DFT results

V_O near the a-Al₂O₃/a-InGa₃Zn₂O₈ interface, mixed Ga/In coordination (2 Ga, 1 In), 4.0 Å inside a-InGa₃Zn₂O₈ from interface 1 | HSE06 (remark: one site in one model; the glass itself may hold the carrier; a nearby site is lower; a lower state of another sort isn't counted; not converged with the cell's size; a lower structure may be missing; this method missed its lab check) | thermodynamic transition level ε(+2/0) relative to the valence band maximum of amorphous InGa₃Zn₂O₈ 2.44 eV | conduction band minimum of amorphous InGa₃Zn₂O₈ minus the (+2/0) charge transition level 0.42 eV | thermodynamic transition level ε(+2/0) relative to the valence band maximum of amorphous Al₂O₃ 2.20 eV | conduction band minimum of amorphous Al₂O₃ minus the (+2/0) charge transition level 3.23 eV
an O vacancy with added H near the interface of amorphous HfO2 on amorphous InGa3Zn2O8, 1.4 Å into the amorphous InGa3Zn2O8 from interface 1 | HISS (remark: one site in one model; a metastable level in HSE06; the passivant doesn't stay bonded at the defect; includes a wider rearrangement of the stack; the same calculation in HSE06 missed its lab check) | thermodynamic transition level ε(+2/+1) relative to the valence band maximum of amorphous InGa₃Zn₂O₈ 2.73 eV